Task: estimate the r2SCAN result for an O atom (neighbours Ga at 1.84 Å (which has 4 O), Ga at 1.85 Å (4 O), In at 2.21 Å (6 O)) in InGaZnO4 (amorphous) (defect-free, quenched sample 8) (remark: not checked against measurements; a learned potential made the glass).
Answer: initial-state O 1s binding-energy shift (relative to its element's mean in the defect-free film) 0.30 eV